Calculated properties

An O atom (bonded to 1 H at 0.97 Å, 1 Si at 1.67 Å and 1 Zn at 2.05 Å; bonded to the added H; at the interface) at interstitial H (charge +1; 0.6 Å into the amorphous SiO2 from the interface) in a stack of amorphous SiO2 film on amorphous InGaZnO4 was studied in HSE06 (remark: one small model of the interface), where its intrinsic-atomic-orbital (IAO) charge of O (ground state) equals -0.89 e.
Within HSE06, an O atom (bonded to 1 Si at 1.58 Å and 1 Hf at 2.06 Å with an angle of 99°; 6.6 Å from the defect's centre; 0.6 Å into the amorphous SiO2 from the interface) at an O vacancy with added H (charge +1; 0.4 Å into the orthorhombic Hf0.5Zr0.5O2 from the interface) in a stack of orthorhombic-phase (100) Hf0.5Zr0.5O2 on top of a-SiO2 (remark: one small model of the interface; the alloy is an ordered stand-in; includes a wider rearrangement of the stack) is found to have an intrinsic-atomic-orbital (IAO) charge of O (ground state) of -0.87 e.
Within HSE06, an O atom (bonded to 2 Si at 1.63 to 1.66 Å with an angle of 130°; 3.4 Å from the defect's centre; 0.8 Å into the amorphous SiO2 from the interface) at a Si dangling bond (backed by three Si) (charge 0; spin moment 1 μB; 0.8 Å into the Si0.75Ge0.25 from the interface) in a stack of SiO2/Si0.75Ge0.25(001) strained to Si (remark: one small model of the interface; the alloy is an ordered stand-in) is found to have an intrinsic-atomic-orbital (IAO) charge of O (ground state) of -0.89 e.
Within HSE06, an O atom (bonded to 1 Si at 1.68 Å and 2 Al at 1.89 to 1.91 Å; 2.6 Å from the defect's centre; 0.2 Å into the amorphous SiO2 from the interface) at an O vacancy with added H (charge +1; 1.1 Å into the amorphous Al2O3 from the interface) in a stack of amorphous Al2O3 on amorphous SiO2 (remark: one small model of the interface) is found to have an intrinsic-atomic-orbital (IAO) charge of O (ground state) of -0.88 e.
An O atom (bonded to 3 Hf at 2.15 to 2.60 Å and 1 In at 2.18 Å; 2.3 Å from the defect's centre; 0.4 Å into the amorphous HfO2 from the interface) at an O vacancy (charge +2; at the interface) in a stack of amorphous HfO2 on amorphous In2O3 was studied in HSE06 (remark: one small model of the interface; includes a wider rearrangement of the stack), where its intrinsic-atomic-orbital (IAO) charge of O (ground state) equals -0.82 e.
Within HSE06, an O atom (bonded to 2 Si at 1.65 to 1.66 Å with an angle of 142°; 5.8 Å from the defect's centre; 0.1 Å into the Si from the Si/SiO2 interface at the channel's upper face) at interstitial H (charge 0; spin moment 1 μB; 1.4 Å into the amorphous SiO2 from the Si/SiO2 interface at the channel's upper face) in a stack of HfO2/SiO2 on Si(001) (remark: one small model of the interface) is found to have an intrinsic-atomic-orbital (IAO) charge of O (ground state) of -0.89 e.